DFT results

## oxygen interstitial close to the amorphous Al2O3/amorphous InGaZnO4 interface, 4.4 Å into the amorphous InGaZnO4 from interface 1, bonded to 2 O at charge +2, bonded to 2 Ga + 1 Zn at charge -2
TASK results
remark: one site in one model; a metastable level in HSE06; the glass itself may hold the carrier; the defect moves or rebonds away from this site; not converged with the cell's size; the same calculation in HSE06 missed its lab check
E(0/-1) − EV, with EV of amorphous InGaZnO4: 0.70 eV

## C on O's site with added H near the interface of amorphous SiO2 on amorphous InGaZnO4 (model 2), 3.7 Å into the amorphous InGaZnO4 from interface 1
r2SCAN results
remark: one site in one model; a metastable level in HSE06; the glass itself may hold the carrier; includes a wider rearrangement of the stack; the same calculation in HSE06 missed its lab check
E(+2/+1) − EV, with EV of amorphous InGaZnO4: 1.27 eV
E(0/-1) − EV, with EV of amorphous InGaZnO4: 0.91 eV